With r2SCAN, we obtain for Al2SeSH2 (space group P1) (remark: doubtful) a hole mass (harmonic mean over directions) of 2.613 m_e.
With r2SCAN, we obtain for triclinic PbZr$_3$Sr$_4$O$_{12}$ (space group P$\bar{1}$) (remark: doubtful) a hole mass (harmonic mean over directions) of 1.179 m_e.